Computed values

Task: estimate the HSE06 on r2SCAN+rVV10 geometries result for m-ZrO2 (space group P21/c) with substitutional Gd at 6.25% and Ce at 3.12% of cation sites plus charge-compensating vacancies at 1.56% of O sites (stress-free, one quasi-random Zr29Gd2CeO63 cell) (remark: not checked against measurements; 4f levels left out).
Answer: shift of the highest occupied level from its position in the polar Pca2_1 phase, using anion alignment 0.00 eV and conduction-band offset relative to the polar Pca21 phase (anion-aligned) 0.04 eV

Task: estimate the HSE06 on r2SCAN+rVV10 geometries result for non-polar orthorhombic (Pbcn) HfO2 with Be on 6.25% of the cation sites and compensating vacancies on 3.12% of the O sites (stress-free, one quasi-random Hf30Be2O62 cell) (remark: not checked against measurements).
Answer: shift of the highest occupied level from its position in the polar Pca2_1 phase, using anion alignment -0.12 eV and conduction-band offset relative to the polar Pca21 phase (anion-aligned) -0.05 eV

Q: What does HSE06 on r2SCAN+rVV10 geometries give for the P21/c monoclinic phase of ZrO2 with Al dopants on 12.5% of cation sites and Nb co-dopants on 12.5% (stress-free, one quasi-random Zr24Al4Nb4O64 cell) (remark: not checked against measurements)?
A: The shift of the highest occupied level from its position in the polar Pca2_1 phase, using anion alignment is 0.02 eV and the conduction-band offset relative to the polar Pca21 phase (anion-aligned) is -0.17 eV.

Task: estimate the HSE06 on r2SCAN+rVV10 geometries result for monoclinic (P21/c) ZrO2 with Ga on 6.25% of the cation sites and F on 3.12% of the anion sites (stress-free, one quasi-random Zr30Ga2O62F2 cell) (remark: not checked against measurements).
Answer: shift of the highest occupied level from its position in the polar Pca2_1 phase, using anion alignment 0.01 eV and conduction-band offset relative to the polar Pca21 phase (anion-aligned) -0.33 eV

Q: What does HSE06 on r2SCAN+rVV10 geometries give for (Al, Ga)-codoped ZrO2 in the antipolar Pbca structure (3.12% and 3.12% cation substitution, respectively, with compensating vacancies at 1.56% of O sites) (stress-free, one quasi-random Zr30AlGaO63 cell) (remark: not checked against measurements)?
A: The shift of the highest occupied level from its position in the polar Pca2_1 phase, using anion alignment is 0.00 eV and the conduction-band offset relative to the polar Pca21 phase (anion-aligned) is 0.09 eV.

Task: estimate the HSE06 on r2SCAN+rVV10 geometries result for P42/nmc HfO2 with 6.25 cation% Si layered plane by plane into adjacent cation planes normal to the polar phase's c-axis (stress-free, Hf30Si2O64 cell) (remark: not checked against measurements; the tetragonal cell is distorted, and is tetragonal only on average).
Answer: shift of the highest occupied level from its position in the polar Pca2_1 phase, using anion alignment -0.09 eV and conduction-band offset relative to the polar Pca21 phase (anion-aligned) -0.02 eV

Q: What does HSE06 on r2SCAN+rVV10 geometries give for HfO2, tetragonal, S.G. P42/nmc, cation sites 3.12% La and 3.12% Ta (stress-free, one quasi-random Hf30LaTaO64 cell) (remark: not checked against measurements; the tetragonal cell is distorted, and is tetragonal only on average)?
A: The shift of the highest occupied level from its position in the polar Pca2_1 phase, using anion alignment is -0.14 eV and the conduction-band offset relative to the polar Pca21 phase (anion-aligned) is 0.15 eV.

Task: estimate the HSE06 on r2SCAN+rVV10 geometries result for monoclinic (P21/c) ZrO2 with Sr on 3.12% of the cation sites and compensating vacancies on 1.56% of the O sites (stress-free, one quasi-random Zr31SrO63 cell) (remark: not checked against measurements).
Answer: shift of the highest occupied level from its position in the polar Pca2_1 phase, using anion alignment 0.01 eV and conduction-band offset relative to the polar Pca21 phase (anion-aligned) 0.13 eV